First-principles data

At the harmonic transition-state theory on rev-vdW-DF2 level, CH₃CH₂I(a) → CH₃CHI(a) + H(a) on the Mo(110) surface with a preadsorbed oxygen density of 10.7 atoms/nm² (1.12 nm² cell) (remark: this method missed its lab check on clean surfaces' barriers; the layer has a lower arrangement that the search missed; the layer rearranges into a higher form than its reference, and a lower one may exist; further bonds break past the saddle) shows a log10 of the forward rate constant in s⁻¹ (200 °C) of 1.3, a log10 of the forward rate constant in s⁻¹ (300 °C) of 3.2 and a log10 of the forward rate constant in s⁻¹ (400 °C) of 4.6.

According to harmonic transition-state theory on r2SCAN+rVV10//rev-vdW-DF2, the reaction Ru(EtCp)(dmpd)* → Ru(EtCp)* + dmpd* on Ru(0001) precovered with 7.5 NH per nm² (1.59 nm² cell, dmpd: 2,4-dimethylpentadienyl) (remark: the same calculation in rev-vdW-DF2 missed its lab check on clean surfaces' barriers; the layer has a lower arrangement that the search missed; DFT didn't follow the whole path; may be too fast, as any rise to the separated fragments isn't counted) has a log10 of the forward rate constant in s⁻¹ (200 °C) of -6.4, a log10 of the forward rate constant in s⁻¹ (300 °C) of -3.1, a log10 of the forward rate constant in s⁻¹ (400 °C) of -0.8 and a log10 of the reaction probability per collision from the gas (300 °C, if the layer doesn't block it) of -11.5.